First-principles data

According to HSE06+D3, zirconium titanium selenide (Zr3TiSe12) (space group Cm) has a mixing enthalpy with respect to P21/m ZrSe3 and P21/m TiSe3 of 7.770 meV/atom.

According to MACE-MPA-0 (machine-learned potential), ZrTiSe6 (space group P-1) (remark: doubtful: it includes the strain energy of another functional's geometry) has a mixing enthalpy with respect to P21/m ZrSe3 and P21/m TiSe3 of 10.38 meV/atom.

According to HSE06+D3, zirconium titanium selenide (ZrTi3Se12) (space group Cm) has a mixing enthalpy with respect to P21/m ZrSe3 and P21/m TiSe3 of 8.864 meV/atom.